Q: What does r2SCAN meta-GGA give for iridium-193 Mössbauer spectra of monoclinic Ir2Zn3Ga (C2/c)?
A: The chemical isomer shift of Ir relative to iridium metal is -0.08 mm/s.

Task: estimate the r2SCAN meta-GGA result for monoclinic K3NpZr2S6 (C2/m).
Answer: number of electrons in occupied 3p states per K atom 6.0, centre of gravity of the occupied K 3p states with respect to the Fermi energy -15.42 eV, number of electrons in occupied 6d states per Np atom 2.2, number of electrons in occupied 5f states per Np atom 4.1, centre of gravity of the occupied Np 5f states with respect to the Fermi energy -1.41 eV and number of electrons in occupied 4d states per Zr atom 2.7

Q: What does r2SCAN shifted to the HSE06 gap give for trigonal NaLiTcF6 (P-31c)?
A: The refractive index n (λ → ∞) is 1.51, the electronic dielectric constant is 2.30, the refractive index at a wavelength of 589 nm is 1.53, the Δn(λ → ∞) is 0.029, the Δn at 589 nm is 0.030 and the νd is 57.

Task: estimate the r2SCAN+U result for trigonal Rb3SrNi2F9 (P-3m1).
Answer: nearest-neighbour Ni–F distance 1.99 Å, nearest-neighbour Sr–F distance 2.35 Å and nearest-neighbour Rb–F distance 2.92 Å

Task: estimate the r2SCAN meta-GGA result for monoclinic ordered LiTe0.5S1.5 (P21/c).
Answer: valence-band separation Ev1 − Ev2 0.24 eV

Task: estimate the r2SCAN meta-GGA result for Np2Rh3Pt3 (Pmmm).
Answer: average partial charge on neptunium by Bader partitioning 1.54 e, average partial charge on rhodium by Bader partitioning -0.34 e and average partial charge on platinum by Bader partitioning -0.69 e

Task: estimate the r2SCAN meta-GGA result for tetragonal Co2Ni4Ga2C (P4/mmm).
Answer: elastic constant C11 364 GPa, elastic constant C12 116 GPa, elastic constant C13 153 GPa, elastic constant C33 279 GPa, elastic constant C44 107 GPa and elastic constant C66 97.8 GPa

Task: estimate the r2SCAN meta-GGA result for tetragonal ScRuIrSi2 (I-4m2).
Answer: number of electrons in occupied 3d states per Sc atom 1.7, centre of gravity of the occupied Sc 3d states with respect to the Fermi energy -2.25 eV, number of electrons in occupied 4d states per Ru atom 7.6, centre of gravity of the occupied Ru 4d states with respect to the Fermi energy -2.75 eV, number of electrons in occupied 5d states per Ir atom 8.1 and centre of gravity of the occupied Ir 5d states with respect to the Fermi energy -3.66 eV

Task: estimate the r2SCAN+rVV10 result for triclinic KBr4 (P-1).
Answer: enthalpy of formation -0.80 eV/atom

Q: What does r2SCAN meta-GGA give for tetragonal La2Pt3InSn4 (P-4m2)?
A: The Sn 5p projected DOS at the Fermi level (states/eV per Sn atom) is 0.24.

Task: estimate the r2SCAN+rVV10 result for C12H9ClFNO3 (P-1).
Answer: nearest-neighbour C–Cl distance 1.71 Å

Task: estimate the r2SCAN meta-GGA result for Cs3Ag2HP4O14 (P-1).
Answer: electron effective mass 2.80 m₀

Task: estimate the r2SCAN meta-GGA result for AlTaO4 (Pnc2).
Answer: Pugh's ratio B/G 2.24, compressional wave velocity 6.92 km/s, transverse sound velocity 3.66 km/s, average speed of sound 4.09 km/s, TD 564 K and minimum phonon thermal conductivity 1.7 W/m·K

Task: estimate the r2SCAN meta-GGA result for cubic ScCoPdAl (F-43m).
Answer: plasma frequency ωp 4.02 eV, Fermi velocity vF (rms) 5.15 ×10⁵ m/s and figure of merit ρ0λ 16.7 ×10⁻¹⁶ Ω m²

Task: estimate the r2SCAN meta-GGA result for monoclinic YMg11Zn (C2/m).
Answer: enthalpy of formation -0.05 eV/atom

Q: What does r2SCAN meta-GGA give for orthorhombic ordered Zr1.5Ti0.5In (Cmmm)?
A: The Zr 4d projected DOS at the Fermi level (states/eV per Zr atom) is 0.90, the Ti 3d projected DOS at the Fermi level (states/eV per Ti atom) is 0.82, the In 5s projected DOS at the Fermi level (states/eV per In atom) is 0.020 and the In 5p projected DOS at the Fermi level (states/eV per In atom) is 0.32.

Task: estimate the r2SCAN meta-GGA result for monoclinic Ca8RuIn2 (C2/m).
Answer: nearest-neighbour Ca–Ru distance 2.87 Å and nearest-neighbour Ca–In distance 3.23 Å

Task: estimate the r2SCAN+rVV10 result for triclinic C10H12ClCuNO4 (P-1).
Answer: electric field gradient Vzz at N -7.97 ×10²¹ V/m², N quadrupolar asymmetry parameter ηQ 0.23, absolute value of the nuclear quadrupole coupling constant of nitrogen 3.94 MHz, position of the highest-frequency peak in the nitrogen NQR spectrum 3.17 MHz, electric field gradient Vzz at Cu -16.2 ×10²¹ V/m² and Cu quadrupolar asymmetry parameter ηQ 0.02

Task: estimate the r2SCAN meta-GGA result for LiCu2BP2O8(OH)2 (C2/c).
Answer: effective valence band density of states (300 K) 1.7e+20 cm^-3, separation of the two highest valence bands in the VBM spin channel 0.00 eV and splitting between the highest spin-up and highest spin-down valence states 0.29 eV

Q: What does r2SCAN meta-GGA give for rhombohedral Ti7V6 (R-3m)?
A: The average partial charge on titanium by Bader partitioning is 0.63 e and the average partial charge on vanadium by Bader partitioning is -0.74 e.

Task: estimate the r2SCAN meta-GGA result for orthorhombic Rh5Ga2P (Pbam).
Answer: imaginary dielectric function ε2 (interband only) at 0.5 eV 67, imaginary dielectric function ε2 (interband only) at 0.75 eV 45, imaginary dielectric function ε2 (interband only) at 1 eV 39, imaginary dielectric function ε2 (interband only) at 1.25 eV 34, imaginary dielectric function ε2 (interband only) at 1.5 eV 30 and imaginary dielectric function ε2 (interband only) at 2 eV 26

Task: estimate the r2SCAN meta-GGA result for cubic NbFe4In (F-43m).
Answer: enthalpy of formation -0.02 eV/atom

Task: estimate the r2SCAN meta-GGA result for ScFeZn (Imma).
Answer: minimum Fe–Fe interatomic distance 2.53 Å, nearest-neighbour Fe–Zn distance 2.56 Å and nearest-neighbour Sc–Fe distance 2.94 Å

Q: What does r2SCAN+rVV10 give for C16H10Br2F4N6O2 (P-1)?
A: The electron effective mass is 3.50 m₀.